Simulation summary

| Crystal | Case | Functional | Remark | Fracture-surface segregation energy of an interstitial solute relative to bulk Al3Sc, solute on the TaN side (negative if bound) [eV] |
|---|---|---|---|---|
| Al3Sc(111)/WC-type TaN(0001) CSL heterointerface (Ta-terminated TaN) with interstitial F | one solute atom per 0.87 nm², matched at 1:4 surface cells, rotated by 0°, TaN strained by -1.6% and -1.6% | r2SCAN | not checked against measurements; an idealized interface, with no sites tried inside the TaN; the host has moments that may be an artifact; the conductor would break within itself first | -3.06 |